Within HSE06 + one-dimensional multiphonon theory, Li(Mg) in MgO (spin magnetic moments of 1 and 0 μB in charge states 0 and -1, respectively) (remark: from an extrapolated curve; near or past the s-wave limit, so it only shows fast capture; such values missed their lab check badly, and real capture can be far faster) is found to have a hole trapping cross-section at 300 K, direct multiphonon mechanism, trap charge -1 before capture of 9.9e-14 cm², a hole trapping cross-section at 150 K, direct multiphonon mechanism, trap charge -1 before capture of 1.8e-13 cm², a hole trapping cross-section at 450 K, direct multiphonon mechanism, trap charge -1 before capture of 7.9e-14 cm², a direct multiphonon rate coefficient for hole capture at T = 300 K into the defect with initial charge q = -1 of 7.7e-07 cm³/s and an apparent activation energy Eσ for hole capture at charge -1, from the cross-section near 300 K of -0.02 eV.
Within r2SCAN + one-dimensional multiphonon theory with HSE06 coupling, Vac(O)-Mg(Hf) in monoclinic HfO2 (on O bonded to 3 Hf at 2.08 Å on average, magnetization 1 μB per cell at charge -1 and 0 μB per cell at charge -2, not the lowest-energy form at charge -2) (remark: such values missed their lab check badly, and real capture can be far faster) is found to have an electron trapping cross-section at 300 K, direct multiphonon mechanism, trap charge -1 before capture of 4.3e-19 cm².
Within HSE06 + one-dimensional multiphonon theory, Y on Sn's site in rutile SnO2 (P42/mnm) (net spin 1 μB at charge 0 and 0 μB at charge -1) (remark: from an extrapolated curve; near or past the s-wave limit, so it only shows fast capture; such values missed their lab check badly, and real capture can be far faster) is found to have a hole trapping cross-section at 300 K, direct multiphonon mechanism, trap charge -1 before capture of 1.5e-13 cm², a hole trapping cross-section at 150 K, direct multiphonon mechanism, trap charge -1 before capture of 1.4e-13 cm², a hole trapping cross-section at 450 K, direct multiphonon mechanism, trap charge -1 before capture of 1.5e-13 cm², a direct multiphonon rate coefficient for hole capture at T = 300 K into the defect with initial charge q = -1 of 1.5e-06 cm³/s and an apparent activation energy Eσ for hole capture at charge -1, from the cross-section near 300 K of 0.00 eV.
Within DD-r2SCAN + one-dimensional multiphonon theory with HSE06 coupling, Vac(Ga)-Cd(Ga) in GaN (spin magnetic moments of 2 and 1 μB in charge states +2 and +1, respectively) (remark: the same atoms are lower as another defect; from an extrapolated curve; such values missed their lab check badly, and real capture can be far faster) is found to have a hole trapping cross-section at 300 K, direct multiphonon mechanism, trap charge +1 before capture of 3.2e-18 cm².
Within HSE06 + one-dimensional multiphonon theory, Sc(Ti) in anatase TiO2 (I41/amd, No. 141) (spin magnetic moments of 0 and 1 μB in charge states +1 and 0, respectively) (remark: the same atoms are lower as another defect; the spin is unsure; may be a broken-symmetry spin state; the host also self-traps holes; from an extrapolated curve; such values missed their lab check badly, and real capture can be far faster) is found to have a hole trapping cross-section at 300 K, direct multiphonon mechanism, trap charge 0 before capture of 2.8e-15 cm², a hole trapping cross-section at 150 K, direct multiphonon mechanism, trap charge 0 before capture of 2.8e-15 cm², a hole trapping cross-section at 450 K, direct multiphonon mechanism, trap charge 0 before capture of 2.9e-15 cm², a direct multiphonon rate coefficient for hole capture at T = 300 K into the defect with initial charge q = 0 of 2.7e-08 cm³/s and an apparent activation energy Eσ for hole capture at charge 0, from the cross-section near 300 K of 0.00 eV.
Within r2SCAN + one-dimensional multiphonon theory with HSE06 coupling, S(N) in AlN (spin magnetic moments of 0 and 1 μB in charge states +1 and 0, respectively) (remark: from an extrapolated curve; other routes probably dominate; such values missed their lab check badly, and real capture can be far faster) is found to have an electron trapping cross-section at 300 K, direct multiphonon mechanism, trap charge +1 before capture of 1.7e-15 cm².
C(i)-Pt(Si) in Si (total magnetic moment 0 μB for q = 0 and 1 μB for q = -1, metastable configuration at q = 0) was studied in HSE06 + one-dimensional multiphonon theory (remark: the same atoms are lower as another defect; a lower electronic state was found; the carrier changes its orbital on the way; from an extrapolated curve; near or past the s-wave limit, so it only shows fast capture; such values missed their lab check badly, and real capture can be far faster), where its hole trapping cross-section at 300 K, direct multiphonon mechanism, trap charge -1 before capture equals 3.7e-13 cm², its hole trapping cross-section at 150 K, direct multiphonon mechanism, trap charge -1 before capture equals 9.7e-13 cm², its hole trapping cross-section at 450 K, direct multiphonon mechanism, trap charge -1 before capture equals 2.1e-13 cm², its direct multiphonon rate coefficient for hole capture at T = 300 K into the defect with initial charge q = -1 equals 5.7e-06 cm³/s and its apparent activation energy Eσ for hole capture at charge -1, from the cross-section near 300 K equals -0.04 eV.
Within HSE06 + one-dimensional multiphonon theory, F(i)-Sn(Ga) in InGaZnO4 (P2/m, No. 10) (ordered cations, spin moment of 1 μB in the +1 charge state and 0 μB in the 0 charge state) (remark: one vibration describes it poorly; from an extrapolated curve; other routes probably dominate; such values missed their lab check badly, and real capture can be far faster) is found to have a hole trapping cross-section at 300 K, direct multiphonon mechanism, trap charge 0 before capture of 9.5e-19 cm², a hole trapping cross-section at 150 K, direct multiphonon mechanism, trap charge 0 before capture of 1.2e-19 cm², a hole trapping cross-section at 450 K, direct multiphonon mechanism, trap charge 0 before capture of 2.3e-18 cm², a direct multiphonon rate coefficient for hole capture at T = 300 K into the defect with initial charge q = 0 of 7.7e-12 cm³/s and an apparent activation energy Eσ for hole capture at charge 0, from the cross-section near 300 K of 0.07 eV.
Within DD-r2SCAN + one-dimensional multiphonon theory with HSE06 coupling, Vac(Zn)-Cu(Zn) in ZnO (spin magnetic moments of 3 and 2 μB in charge states 0 and -1, respectively) (remark: a lower electronic state was found; the carrier changes its orbital on the way; from an extrapolated curve; such values missed their lab check badly, and real capture can be far faster) is found to have an electron trapping cross-section at 300 K, direct multiphonon mechanism, trap charge 0 before capture of 2.4e-19 cm².
A vacancy of Al in theta-Al2O3 (C2/m) (on the Al site with 4 O neighbours at a mean 1.77 Å, net spin 1 μB at charge -2 and 0 μB at charge -3) was studied in DD-r2SCAN + one-dimensional multiphonon theory with HSE06 coupling (remark: an unsure charge correction; from an extrapolated curve; such values missed their lab check badly, and real capture can be far faster), where its hole trapping cross-section at 300 K, direct multiphonon mechanism, trap charge -3 before capture equals 7.3e-18 cm².
Within r2SCAN + one-dimensional multiphonon theory with HSE06 coupling, Pd(Ga) in CuAu-I ordered In0.5Ga0.5As (P-4m2, No. 115) (spin magnetic moments of 1 and 0 μB in charge states 0 and -1, respectively) (remark: one charge would lose its carrier to a band; from an extrapolated curve; such values missed their lab check badly, and real capture can be far faster) is found to have a hole trapping cross-section at 300 K, direct multiphonon mechanism, trap charge -1 before capture of 1.5e-14 cm².
Within HSE06 + one-dimensional multiphonon theory, Vac(C)-Be(C) in cubic diamond (C) (spin magnetic moments of 2 and 1 μB in charge states -2 and -3, respectively) (remark: an unsure charge correction; from an extrapolated curve; the repulsion is overstated; such values missed their lab check badly, and real capture can be far faster) is found to have an electron trapping cross-section at 300 K, direct multiphonon mechanism, trap charge -2 before capture of 2.8e-22 cm², an electron trapping cross-section at 150 K, direct multiphonon mechanism, trap charge -2 before capture of 4.4e-24 cm², an electron trapping cross-section at 450 K, direct multiphonon mechanism, trap charge -2 before capture of 2.3e-21 cm², a direct multiphonon rate coefficient for electron capture at T = 300 K into the defect with initial charge q = -2 of 4.7e-15 cm³/s and a local Arrhenius activation energy of the electron-capture cross-section σn at about 300 K, trap charge -2 before capture of 0.14 eV.
Within HSE06 + one-dimensional multiphonon theory, Tc(Si) in β-Si3N4 (spin magnetic moments of 1 and 2 μB in charge states +2 and +1, respectively) (remark: depends on where the coupling is taken; such values missed their lab check badly, and real capture can be far faster) is found to have a hole trapping cross-section at 300 K, direct multiphonon mechanism, trap charge +1 before capture of 9.2e-23 cm², a hole trapping cross-section at 150 K, direct multiphonon mechanism, trap charge +1 before capture of 4.7e-24 cm², a hole trapping cross-section at 450 K, direct multiphonon mechanism, trap charge +1 before capture of 4e-22 cm², a direct multiphonon rate coefficient for hole capture at T = 300 K into the defect with initial charge q = +1 of 1.1e-15 cm³/s and an apparent activation energy Eσ for hole capture at charge +1, from the cross-section near 300 K of 0.10 eV.
Vanadium at the Ga position in GaSb (spin magnetic moments of 2 and 3 μB in charge states 0 and -1, respectively) was studied in r2SCAN + one-dimensional multiphonon theory with HSE06 coupling (remark: one charge would lose its carrier to a band; from an extrapolated curve; other routes probably dominate; such values missed their lab check badly, and real capture can be far faster), where its hole trapping cross-section at 300 K, direct multiphonon mechanism, trap charge -1 before capture equals 3.7e-19 cm².
C on Si's site next to a vacancy of Si in 4H-SiC (P63mc) (on the hexagonal site of Si and the hexagonal site of Si, net spin 1 μB at charge +1 and 0 μB at charge 0) was studied in DD-r2SCAN + one-dimensional multiphonon theory with HSE06 coupling (remark: the same atoms are lower as another defect; may be a broken-symmetry spin state; the spin is unsure; from an extrapolated curve; other routes probably dominate; such values missed their lab check badly, and real capture can be far faster), where its electron trapping cross-section at 300 K, direct multiphonon mechanism, trap charge +1 before capture equals 5.4e-22 cm².
Cu(La) in hexagonal La2O3 (spin magnetic moments of 0 and 1 μB in charge states 0 and -1, respectively) was studied in r2SCAN + one-dimensional multiphonon theory with HSE06 coupling (remark: it has rearranged away from the named sites; such values missed their lab check badly, and real capture can be far faster), where its electron trapping cross-section at 300 K, direct multiphonon mechanism, trap charge 0 before capture equals 1.8e-24 cm².
Cl(O) in monoclinic ZrO2 (O site with 3 Zr ligands, mean bond length 2.09 Å, net spin moment 1 μB when the charge is 0 and 0 μB when it is -1) was studied in HISS + one-dimensional multiphonon theory with HSE06 coupling (remark: a lower electronic state was found; near or past the s-wave limit, so it only shows fast capture; such values missed their lab check badly, and real capture can be far faster), where its electron trapping cross-section at 300 K, direct multiphonon mechanism, trap charge 0 before capture equals 5.6e-15 cm².
Within r2SCAN + one-dimensional multiphonon theory with HSE06 coupling, H(i)-O(As) in GaAs (total magnetic moment 1 μB for q = +1 and 0 μB for q = 0, metastable configuration at q = 0) (remark: one charge is never the lowest (negative U); it has rearranged away from the named sites; one vibration describes it poorly; other routes probably dominate; such values missed their lab check badly, and real capture can be far faster) is found to have an electron trapping cross-section at 300 K, direct multiphonon mechanism, trap charge +1 before capture of 2.5e-15 cm².
Hf(Si)-F(O) in low quartz (SiO2) (total magnetic moment 1 μB for q = 0 and 0 μB for q = -1, metastable configuration at q = 0) was studied in HSE06 + one-dimensional multiphonon theory (remark: one charge is never the lowest (negative U); it has rearranged away from the named sites; one vibration describes it poorly; other routes probably dominate; depends on where the coupling is taken; such values missed their lab check badly, and real capture can be far faster), where its hole trapping cross-section at 300 K, direct multiphonon mechanism, trap charge -1 before capture equals 1.8e-23 cm², its hole trapping cross-section at 150 K, direct multiphonon mechanism, trap charge -1 before capture equals 8.8e-24 cm², its hole trapping cross-section at 450 K, direct multiphonon mechanism, trap charge -1 before capture equals 5.7e-23 cm², its direct multiphonon rate coefficient for hole capture at T = 300 K into the defect with initial charge q = -1 equals 1e-16 cm³/s and its apparent activation energy Eσ for hole capture at charge -1, from the cross-section near 300 K equals 0.05 eV.
Within HSE06 + one-dimensional multiphonon theory, Ge on P's site in zinc-blende InP (F-43m) (net spin 1 μB at charge 0 and 0 μB at charge -1) (remark: from an extrapolated curve; near or past the s-wave limit, so it only shows fast capture; such values missed their lab check badly, and real capture can be far faster) is found to have a hole trapping cross-section at 300 K, direct multiphonon mechanism, trap charge -1 before capture of 2.9e-13 cm², a hole trapping cross-section at 150 K, direct multiphonon mechanism, trap charge -1 before capture of 3.2e-13 cm², a hole trapping cross-section at 450 K, direct multiphonon mechanism, trap charge -1 before capture of 2.6e-13 cm², a direct multiphonon rate coefficient for hole capture at T = 300 K into the defect with initial charge q = -1 of 4.1e-06 cm³/s and an apparent activation energy Eσ for hole capture at charge -1, from the cross-section near 300 K of -0.01 eV.
Within HISS + one-dimensional multiphonon theory with HSE06 coupling, Cd(Ti) in tetragonal SrTiO3 (I4/mcm, No. 140) (spin magnetic moments of 1 and 0 μB in charge states -1 and -2, respectively) (remark: one charge is never the lowest (negative U); depends on the cell's size; may include a distortion of the host itself; from an extrapolated curve; other routes probably dominate; such values missed their lab check badly, and real capture can be far faster) is found to have a hole trapping cross-section at 300 K, direct multiphonon mechanism, trap charge -2 before capture of 1.6e-16 cm².
Within HSE06 + one-dimensional multiphonon theory, Vac(Al) in rhombohedral perovskite LaAlO3 (spin magnetic moments of 1 and 0 μB in charge states 0 and -1, respectively) (remark: the same atoms are lower as another defect; one charge is never the lowest (negative U); from an extrapolated curve; near or past the s-wave limit, so it only shows fast capture; such values missed their lab check badly, and real capture can be far faster) is found to have a hole trapping cross-section at 300 K, direct multiphonon mechanism, trap charge -1 before capture of 6.2e-14 cm², a hole trapping cross-section at 150 K, direct multiphonon mechanism, trap charge -1 before capture of 1.4e-13 cm², a hole trapping cross-section at 450 K, direct multiphonon mechanism, trap charge -1 before capture of 3.8e-14 cm², a direct multiphonon rate coefficient for hole capture at T = 300 K into the defect with initial charge q = -1 of 4.5e-07 cm³/s and an apparent activation energy Eσ for hole capture at charge -1, from the cross-section near 300 K of -0.03 eV.
Within DD-r2SCAN + one-dimensional multiphonon theory with HSE06 coupling, Br(O) in β-Ga2O3 (O site with 3 Ga ligands, mean bond length 1.91 Å, net spin moment 1 μB when the charge is +2 and 0 μB when it is +1) (remark: one charge is never the lowest (negative U); the host also self-traps holes; from an extrapolated curve; the repulsion is overstated; such values missed their lab check badly, and real capture can be far faster) is found to have a hole trapping cross-section at 300 K, direct multiphonon mechanism, trap charge +1 before capture of 2e-19 cm².
Within DD-r2SCAN + one-dimensional multiphonon theory with HSE06 coupling, B(Be) in bromellite (BeO) (spin magnetic moments of 0 and 1 μB in charge states +1 and 0, respectively) (remark: one charge is never the lowest (negative U); one vibration describes it poorly; from an extrapolated curve; other routes probably dominate; such values missed their lab check badly, and real capture can be far faster) is found to have an electron trapping cross-section at 300 K, direct multiphonon mechanism, trap charge +1 before capture of 5.5e-16 cm².
Within HSE06 + one-dimensional multiphonon theory, Vac(O) in C-type Sc2O3 (spin magnetic moments of 1 and 0 μB in charge states +1 and 0, respectively) (remark: other routes probably dominate; such values missed their lab check badly, and real capture can be far faster) is found to have an electron trapping cross-section at 300 K, direct multiphonon mechanism, trap charge +1 before capture of 1e-15 cm², an electron trapping cross-section at 150 K, direct multiphonon mechanism, trap charge +1 before capture of 1.4e-15 cm², an electron trapping cross-section at 450 K, direct multiphonon mechanism, trap charge +1 before capture of 1e-15 cm², a direct multiphonon rate coefficient for electron capture at T = 300 K into the defect with initial charge q = +1 of 1.1e-08 cm³/s and a local Arrhenius activation energy of the electron-capture cross-section σn at about 300 K, trap charge +1 before capture of 0.00 eV.
Within r2SCAN + one-dimensional multiphonon theory with HSE06 coupling, As(Se) in ZnSe (spin magnetic moments of 1 and 0 μB in charge states 0 and -1, respectively) (remark: from an extrapolated curve; near or past the s-wave limit, so it only shows fast capture; such values missed their lab check badly, and real capture can be far faster) is found to have a hole trapping cross-section at 300 K, direct multiphonon mechanism, trap charge -1 before capture of 3.3e-13 cm².
P(S) in zinc blende ZnS (spin magnetic moments of 0 and 1 μB in charge states +1 and 0, respectively) was studied in HSE06 + one-dimensional multiphonon theory (remark: one vibration describes it poorly; from an extrapolated curve; such values missed their lab check badly, and real capture can be far faster), where its hole trapping cross-section at 300 K, direct multiphonon mechanism, trap charge 0 before capture equals 1.4e-16 cm², its hole trapping cross-section at 150 K, direct multiphonon mechanism, trap charge 0 before capture equals 3.5e-19 cm², its hole trapping cross-section at 450 K, direct multiphonon mechanism, trap charge 0 before capture equals 9.4e-16 cm², its direct multiphonon rate coefficient for hole capture at T = 300 K into the defect with initial charge q = 0 equals 1.7e-09 cm³/s and its apparent activation energy Eσ for hole capture at charge 0, from the cross-section near 300 K equals 0.15 eV.